DFT results

According to r2SCAN meta-GGA, orthorhombic MgCd2Y3Au2Ag (space group Amm2) has a volume of 23 Å³/atom.